Calculated properties

compound	system	method	distance between the W-W neighbours that the load stretches most (at the highest stress) [Å]	radius of the largest void, to the nearest nucleus (at the highest stress) [Å]	largest lateral slip between neighbouring atoms (at the highest stress) [Å]
interstitial P at the Σ7 (321)[-111] symmetric tilt grain boundary in bcc W	one P atom per 0.38 nm² of boundary, pulled along its normal at 0 K with the lateral lattice held, 60-site bicrystal 5.5 Å across at its narrowest with boundaries 13 Å apart, strain counted from the clean bicrystal's length	r2SCAN meta-GGA	3.93	2.6	0.5